First-principles data

r2SCAN+rVV10 gives an O atom (in C5CrO5; bonded to C, and to Hf of the surface; one of 2 alike) of the adsorbed product of the step Cr(CO)6 → Cr(CO)5* + CO on hydroxylated monoclinic HfO2(-111), with 2.3 terminal OH and 2.3 bridging OH per nm² (coverage 0.76 per nm²) (remark: the product may have lower forms) a d(O–C) of 1.17 Å, an adsorbate–surface O–Hf bond length of 2.51 Å and a Δz above the uppermost heavy atom of the adsorbate-free surface of 0.9 Å. HSE06 predicts that a Si vacancy near the interface of SiO2 on the polar faces of 4H-SiC (model 4) (6.4 Å into the 4H-SiC from interface 2, the C face, (000-1), of 4H-SiC against SiO2, at a site bonded to 4 C) (remark: one site in one model; the defect moves or rebonds away from this site; this method missed its lab check) has a C-13 isotropic hyperfine constant (A_iso) on the maximum-spin atom, charge state +1 of 125.7 MHz. RPBE gives a single Mn adatom on Pt(111) under 3% of biaxial tension (remark: the same calculation in r2SCAN+rVV10 missed its lab check on metal adatoms; the program warned about an electronic state) an adsorption energy relative to the free atom (negative = bound) of -3.628 eV. RPBE//r2SCAN+rVV10 gives the ligand transfer F* + HBr → Br* + HF, which hands Br to the added Zr atom (originally bonded to 6 F) on β-ZrF4(100) with one ZrF4 adunit (simulation cell with a 1.54 nm² cross-section parallel to the surface) (remark: not checked against measurements) an E_ads of the reactant prior to reaction (more negative = stronger binding) of 0.01 eV, a ΔE_rxn (separated reactants → separated products) of 0.40 eV, an energy of the adsorbed product state with respect to the separated reactants of 0.27 eV and a desorption energy (E_des) of the gas-phase product of 0.13 eV. r²SCAN gives a Ga atom (bonded to 5 O; 3.29 Å from the defect) at an O vacancy holding two H (charge 0; as two H on metals; the missing O was bonded to 3 Ga; nearest metals Ga at 1.9 Å, Ga at 1.9 Å, Ga at 2.1 Å, Ga at 3.1 Å and Ga at 3.6 Å) in amorphous In-Ga oxide (In:Ga = 1:5) (remark: such values missed their lab check; a learned potential made the glass) a ⁷¹Ga QCC (C_Q) of 12.0 MHz and a quadrupolar asymmetry parameter ηQ of 0.28. rev-vdW-DF2 gives the transition state for diffusion of O into the Al-terminated NiAl(100) surface (1.5 O atoms/nm², between its most stable site up to 2.15 Å deep and that 2.15 to 4.3 Å deep) a maximum relaxation distance of any host atom of 0.54 Å and an energy penalty for host lattice deformation of 1.35 eV. HSE06 predicts that La on Al's site next to a vacancy of O in alpha-Al2O3 in R-3c (net spin 0 μB at charge 0 and 1 μB at charge -1) (remark: such energies were too low in their lab check) has a vertical photoionization energy for electron emission from charge state -1 of 2.41 eV and a vertical transition energy for radiative hole capture, initial charge state -1 of 5.71 eV. r²SCAN predicts that the tetragonal (P42/nmc) phase of HfO2 with cation-site La on 12.5% of cation sites and anion-site F on 6.25% of anion sites (fully relaxed, single Hf28La4O60F4 SQS) (remark: the same calculation in r2SCAN+rVV10 missed its lab check; the tetragonal cell is distorted, and is tetragonal only on average) has a one third of the trace of the static dielectric tensor at fixed strain of 28.1, a smallest principal value of εr^S (static) of 26.4, an intermediate principal low-frequency dielectric constant at constant strain, ionic plus electronic of 27.8 and a maximum principal static dielectric constant, strain-clamped of 30.1. DD-r2SCAN predicts that potassium incorporated on the gallium sublattice (K_Ga) in monoclinic Ga2O3 (gallium site having 6 oxygen neighbours, mean distance 2.00 Å, excess of spin-up over spin-down worth 0 μB at charge 0 and 1 μB at charge -1) (remark: a lower electronic state was found; one charge is never the lowest (negative U); such values missed their lab check) has a Franck–Condon relaxation energy in charge state 0 after a vertical transition from charge state -1 of 3.03 eV. LAK on r2SCAN geometries predicts that an O atom (bonded to 2 In and 2 Zn; 3.86 Å from the defect) at interstitial H (charge -1; as H on metal; nearest metals Zn at 1.9 Å, In at 1.9 Å, In at 2.1 Å, In at 3.1 Å and In at 3.2 Å) in a-In–Ga–Zn–O with cation ratio In:Ga:Zn = 3:1:1 (remark: such values missed their lab check; a learned potential made the glass; usually not the lowest form at this charge; includes a lasting rearrangement of the glass) has a nuclear quadrupole coupling constant C_Q of ¹⁷O of 1.50 MHz. LAK on r2SCAN geometries gives an O atom (bonded to 1 In, 1 Ga and 1 Zn; 3.27 Å from the defect) at an O vacancy (charge 0; the missing O was bonded to 1 Ga and 2 Zn; nearest metals Zn at 1.6 Å, Ga at 1.6 Å, Zn at 2.1 Å, Zn at 3.3 Å and Ga at 3.3 Å) in a-In–Ga–Zn–O with cation ratio In:Ga:Zn = 1:1:2 (remark: such values missed their lab check; a learned potential made the glass; includes a lasting rearrangement of the glass) a nuclear quadrupole coupling constant C_Q of ¹⁷O of 4.82 MHz. HSE06 on r2SCAN+rVV10 geometries predicts that a vacuum-separated Hf0.5Zr0.5O2 (101) slab containing 8 cation planes and constructed from the non-centrosymmetric orthorhombic structure (space group Pca2_1) (polar c axis, alternating Hf/Zr planes, 2 × (F⁻ added to the positive face, O → F on the negative face) per 37 Å² surface cell) (remark: not checked against measurements; includes the effect of the field from its faces' net charge; the bare film is only metastable; it may have no barrier to the lower form; only metastable) has a surface charge-pair formation energy E_f with respect to the clean film (per pair, HF in, H2O out, favorable if negative) of -2.459 eV. r2SCAN on HSE06 geometries predicts that C on O's site next to Ta on Zr's site in monoclinic ZrO2 in P21/c (charge 0, spin 1/2, on the O site with 4 Zr at a mean 2.21 Å, about C1 symmetry, nucleus: O with 3 Zr at 2.05 to 2.18 Å, 2.95 Å from the atom with the most spin) (remark: this charge is never the stable one) has a ¹⁷O CQ of -0.53 MHz and a net unpaired spin inside the atomic Voronoi polyhedron of 0.025 electrons. r²SCAN gives Os on Ga's site in wurtzite GaN in P63mc (charge +1) (remark: such values missed their lab check) a N 1s binding energy shift from the defect-free crystal in the initial-state approximation, for one atom 2.0 Å from the defect centre (lower value of 2 site types at this distance) of 1.06 eV, an initial-state N 1s core-level binding energy shift relative to the pristine crystal, averaged over 3 atoms at 2.0 Å from the defect center (higher value of 2 inequivalent site types at that distance) of 1.18 eV and an initial-state N 1s BE shift vs. pristine bulk (one atom, 3.1 Å from defect center) of 0.56 eV. HSE06 predicts that palladium incorporated on the titanium sublattice (Pd_Ti) in tetragonal SrTiO3 in I4/mcm, #140 (charge -1, spin 1/2, about C1 symmetry, nucleus: O with 1 Ti at 1.94 Å, 1 Pd at 1.99 Å and 4 Sr at 2.62 to 2.89 Å, 1.99 Å from the atom with the most spin) (remark: some of the distortion may be the host's own) has a ¹⁷O A-tensor eigenvalue of smallest magnitude of -13.2 MHz, an intermediate-magnitude principal value of the ¹⁷O hyperfine tensor of -13.2 MHz, a ¹⁷O HFC principal value Aii (greatest in magnitude) of -20.8 MHz and a core spin-polarisation contribution to A_iso(¹⁷O) of 1.33 MHz. r2SCAN+rVV10 on rescaled rev-vdW-DF2 geometries predicts that interstitial oxygen just below the Co/Si-terminated (110) surface of CoSi2 (1.2 × 10¹⁴ O atoms/cm², most stable position in the 2.15–4.3 Å depth range) (remark: the same calculation in rev-vdW-DF2 missed its lab check on pure metals) has an O absorption energy relative to H2O(g) − H2(g) (negative if exothermic) of 1.35 eV and an energy relative to adsorbed O of 2.66 eV. harmonic transition-state theory on RPBE//rev-vdW-DF2 gives the reaction Al(CH3)3* → Al(CH3)2* + CH3* on Al-terminated RuAl(100) precovered with 3.1 (Cp) per nm² (1.61 nm² of surface per periodic cell) (remark: the barrier may be far too high, as the path may not begin at the reactant's lowest pose; the reactant is unbound in this method, so this means little) a log10 of the forward rate coefficient in s⁻¹ at 200 °C of -18.7, a log10 of the forward rate coefficient in s⁻¹ at 300 °C of -13.8 and a log10 of the forward rate coefficient in s⁻¹ at 400 °C of -10.2. r2SCAN on r2SCAN+rVV10 geometries predicts that the reaction Hf-O + H2S → Hf-SH + H-O of one molecule with one Hf-O bond in non-crystalline HfSiO4 (lowest-lying among such bonds considered) (remark: barely checked against measurements; a learned potential made the glass; probably about 0.2 eV too low, to judge by coupled cluster on molecules; the search is unsure in glasses with a metal; the attacked bond doesn't fully break; a higher saddle may lie on the way) has a reaction barrier measured from the free molecule and the empty glass of 0.06 eV. HSE06 on r2SCAN geometries predicts that an O atom (bonded to 3 Ga; 3.57 Å from the defect) at an O vacancy holding one H (charge +1; as H on metal; the missing O was bonded to 2 In and 2 Ga; nearest metals Ga at 1.9 Å, Ga at 2.4 Å, In at 2.4 Å, In at 2.8 Å and In at 3.4 Å) in a-In–Ga–Zn–O with cation ratio In:Ga:Zn = 2:3:1 (remark: such values missed their lab check; a learned potential made the glass) has a nuclear quadrupole coupling constant C_Q of ¹⁷O of 4.75 MHz. r2SCAN with semicore states predicts that an O atom (bonded to 3 Ga at 1.84 to 1.98 Å) in amorphous In-Ga oxide (In:Ga = 1:2) (defect-free, quenched sample 4) (remark: such values missed their lab check; a learned potential made the glass) has a nuclear quadrupole coupling constant C_Q of ¹⁷O of 5.79 MHz. harmonic transition-state theory on r2SCAN+rVV10//rev-vdW-DF2 gives the reaction Si2H6* → SiH3SiH2* + H* on Ni-terminated δ-Ni2Si(100) (axes b < a < c) precovered with 5.7 CO per nm² (1.05 nm² of surface per periodic cell) (remark: the same calculation in rev-vdW-DF2 missed its lab check on clean surfaces' barriers; an adsorbate has partly split; it may split as it lands) a log10 of the forward rate coefficient in s⁻¹ at 200 °C of 12.2, a log10 of the forward rate coefficient in s⁻¹ at 300 °C of 12.4 and a log10 of the forward rate coefficient in s⁻¹ at 400 °C of 12.6. r²SCAN gives interstitial H in a non-crystalline In-W-Zn mixed oxide (In:W:Zn = 3:1:2 by moles of metal) (averaged over samples, Fermi level at EC, chemical potential from ½H2) (remark: a learned potential made the glass; not checked against measurements; single trapped electrons weren't searched, and may be lower in hybrids) a site-minimum formation energy, charge +1 of -0.85 eV and a ΔEf(q = -1) at the lowest-energy site, with q = -1 limited to the hydride of 0.17 eV. rev-vdW-DF2//r2SCAN+rVV10 gives the reaction Sn (adatom) + Si (top layer) → Sn (top layer) + Si (adatom) (an adatom's exchange into the top layer) on clean Si(001)-2×1, strained by +1.5% in its plane (2.44 nm² cell) (remark: not checked against measurements) a ΔE_rxn of 0.19 eV. rev-vdW-DF2//r2SCAN+rVV10 predicts that hydroxylated bixbyite Y2O3(111), with 3.1 bridging OH per nm², after replacing 3.1 OH per nm² by Br (1.94 nm² cell) has a change in vacuum level on surface modification, aligned to the potential in the slab interior of 1.78 eV.